| Formula | Symmetry | Functional | Heat of formation [eV/atom] |
|---|---|---|---|
| Cu3Re2O9 | P21/m, no. 11 | r2SCAN | -1.31 |